Simulation summary

According to PBEsol at r2SCAN's lattice, germanium at the silicon position adjacent to nitrogen at the oxygen position in α-quartz silicon dioxide (charge 0, C1 symmetry, local vibrational mode: the only one, an asymmetric Si-N-Ge stretch, in a phonon gap) (remark: its lab check passed, but had no case like this) has a harmonic wavenumber of 955 cm-1. According to r2SCAN+rVV10, the band of the antisymmetric N-H stretch of weakly hydrogen-bonded NH2 bonded to Si (one mode per cell) at the reacting site after the step N-H* + MoO2Cl2 → N-MoO2Cl* + HCl on silicon (100)-(2×1) surface with one NH₂ group and one hydrogen atom per dimer and the groups lined up on one side of the row (slab model with a cell area of 1.2 nm²) (remark: the product may have lower forms) has a harmonic wavenumber of 3609 cm-1 and a harmonic wavenumber with D in place of H of 2662 cm-1. According to r2SCAN meta-GGA, a carbon interstitial adjacent to nitrogen at an interstitial site in 4H-silicon carbide (4H polytype, charge +1, Cs symmetry, local vibrational mode: the 3rd highest of 5) has a harmonic wavenumber of 1266 cm-1, a harmonic wavenumber (¹³C in place of ¹²C at the defect's C) of 1262 cm-1, a harmonic wavenumber (¹⁵N in place of ¹⁴N at the defect's N) of 1256 cm-1 and a harmonic wavenumber (¹³C in place of ¹²C at a C 1.34 Å from the defect's C) of 1235 cm-1. According to rev-vdW-DF2, the band of the scissor of NH2 bonded to Si (9 modes per cell) on β-Si₃N₄(0001) surface terminated with 6.0 NH₂ and 6.0 NH per nm² (slab model with a cell area of 1.5 nm²) (remark: such values missed their lab check in r2SCAN+rVV10) has a harmonic wavenumber (intensity-weighted mean) of 1490 cm-1. According to r2SCAN meta-GGA, nitrogen at the oxygen position adjacent to nitrogen at the oxygen position in m-hafnium dioxide (charge +1, at a 3-fold site of O, C1 symmetry, local vibrational mode: the only one, mainly a stretch of N-N) (remark: its lab check passed, but had no case like this) has a harmonic wavenumber of 1106 cm-1 and a harmonic wavenumber (¹⁵N in place of ¹⁴N at both of the defect's N) of 1069 cm-1. According to ωB97X-D3(BJ), gaseous SeCl3 (name: selenium trichloride) has a harmonic wavenumber (mode 1 of 6 in ascending order) of 107 cm-1, a harmonic wavenumber (mode 2 of 6 in ascending order) of 140 cm-1, a harmonic wavenumber (mode 3 of 6 in ascending order) of 182 cm-1, a harmonic wavenumber (mode 4 of 6 in ascending order) of 282 cm-1, a harmonic wavenumber (mode 5 of 6 in ascending order) of 330 cm-1 and a harmonic wavenumber (mode 6 of 6 in ascending order) of 450 cm-1. According to PBEsol at r2SCAN's lattice, hydrogen at an interstitial site in c-boron nitride (charge -1, C3v symmetry, local vibrational mode: the highest of 2, mainly a stretch of B-H) (remark: rough, as the stretch pulls hard on its neighbours) has a harmonic wavenumber of 2319 cm-1. At the rev-vdW-DF2 level, the band of the bend of OH bonded to two Al (the highest in wavenumber of 3 such; 6 modes per cell) at the reacting site before the step O-H* + HfCl4 → O-HfCl3* + HCl on hydroxylated α-Al₂O₃(0001) (15.3 bridging OH/nm²) (slab model with a cell area of 1.4 nm²) (remark: such values missed their lab check in r2SCAN+rVV10) shows a harmonic wavenumber (intensity-weighted mean) of 905 cm-1. According to DFT (PBEsol), the band of the symmetric N-C stretch of CH3 bonded to N (mixed with the rock of CH3 bonded to N; one mode per cell) at the reacting site before the step NMe2* + H* → HNMe2 (earlier: HNMe2 dissociates at a bond to H) on Ru(0001) (clean) (slab model with a cell area of 1.0 nm²) (remark: such values missed their lab check in r2SCAN+rVV10) has a harmonic wavenumber of 928 cm-1. According to RPBE at r2SCAN's lattice, phosphorus at the gallium position in wurtzite gallium(III) nitride [P6₃mc] (charge +2, C3v symmetry, local vibrational mode: the highest of 5, 2-fold degenerate) has a harmonic wavenumber of 797 cm-1. According to r2SCAN+rVV10, a gain peak (mostly the antisymmetric C-H stretch of CH3 bonded to N; the lower in wavenumber of 2 such) in the infrared difference spectrum (after less before, reacting groups only, field normal to the surface, 20 cm-1 line width) of the step SiMe3(NMe2) → SiMe3* + NMe2* on bare AlN(10-10) (slab model with a cell area of 0.9 nm²) (remark: the product may have lower forms) has a harmonic wavenumber of 2947 cm-1. At the r2SCAN meta-GGA level, carbon at the oxygen position adjacent to germanium at the indium position in bixbyite indium sesquioxide [Ia3̄] (charge +3, C1 symmetry, local vibrational mode: the 2nd highest of 4, mainly a stretch of O-C) (remark: its lab check passed, but had no case like this) shows a harmonic wavenumber of 1317 cm-1, a harmonic wavenumber (¹³C in place of ¹²C at the defect's C) of 1283 cm-1 and a harmonic wavenumber (¹⁸O in place of ¹⁶O at an O 1.29 Å from the defect's C) of 1293 cm-1. At the PBEsol at r2SCAN's lattice level, Si on Y's site in cubic Y2O3 [Ia-3] (charge -1, C1 symmetry, local vibrational mode: the 2nd highest of 3, mainly a stretch of O-Si) (remark: its lab check passed, but had no case like this) shows a harmonic wavenumber of 721 cm-1. According to ωB97X-D3(BJ), gaseous ZrOI2⁺ (doublet, cation of: diiodooxozirconium) has a harmonic wavenumber (mode 1 of 6 in ascending order) of 101 cm-1, a harmonic wavenumber (mode 2 of 6 in ascending order) of 119 cm-1, a harmonic wavenumber (mode 3 of 6 in ascending order) of 138 cm-1, a harmonic wavenumber (mode 4 of 6 in ascending order) of 201 cm-1, a harmonic wavenumber (mode 5 of 6 in ascending order) of 256 cm-1 and a harmonic wavenumber (mode 6 of 6 in ascending order) of 1058 cm-1. At the DFT (PBEsol) level, the band of the antisymmetric Ge-H stretch of GeH3 bonded to Ge (2 modes per cell) at the reacting site after the step GeH4(g) → GeH3* + H* (at two bonded surface atoms (bare Ge and bare Ge)) on otherwise H-terminated Ge(110) (slab model with a cell area of 1.4 nm²) (remark: the product may have lower forms) shows a harmonic wavenumber (intensity-weighted mean) of 2073 cm-1. At the r2SCAN meta-GGA level, yttrium at the hafnium position adjacent to hydrogen at an interstitial site in ordered Hf₀.₅Zr₀.₅O₂ [Pc] (polar orthorhombic phase, Hf and Zr in alternate (001) planes, charge 0, C1 symmetry, local vibrational mode: the 2nd highest of 2, a bend or wag of H across its bond to O) shows a harmonic wavenumber of 955 cm-1 and a harmonic wavenumber (¹⁸O in place of ¹⁶O at an O 0.97 Å from the defect's H) of 953 cm-1. At the ωB97X-D3(BJ) level, gaseous MoSF2⁻ (quartet, anion of: difluorosulfidomolybdenum) shows a harmonic wavenumber (mode 1 of 6 in ascending order) of 125 cm-1, a harmonic wavenumber (mode 2 of 6 in ascending order) of 157 cm-1, a harmonic wavenumber (mode 3 of 6 in ascending order) of 161 cm-1, a harmonic wavenumber (mode 4 of 6 in ascending order) of 512 cm-1, a harmonic wavenumber (mode 5 of 6 in ascending order) of 562 cm-1 and a harmonic wavenumber (mode 6 of 6 in ascending order) of 596 cm-1. At the r2SCAN meta-GGA level, nitrogen at the oxygen position in wurtzite zinc(II) oxide [P6₃mc] (charge -1, C3v symmetry, local vibrational mode: the highest of 3, 2-fold degenerate) (remark: its lab check passed, but had no case like this) shows a harmonic wavenumber of 646 cm-1 and a harmonic wavenumber (¹⁵N in place of ¹⁴N at the defect's N) of 628 cm-1. At the ωB97X-D3(BJ) level, gaseous Sc(NH2)⁺ (doublet, cation of: amidoscandium) shows a harmonic wavenumber (mode 1 of 6 in ascending order) of 435 cm-1, a harmonic wavenumber (mode 2 of 6 in ascending order) of 604 cm-1, a harmonic wavenumber (mode 3 of 6 in ascending order) of 684 cm-1, a harmonic wavenumber (mode 4 of 6 in ascending order) of 1543 cm-1, a harmonic wavenumber (mode 5 of 6 in ascending order) of 3524 cm-1 and a harmonic wavenumber (mode 6 of 6 in ascending order) of 3606 cm-1.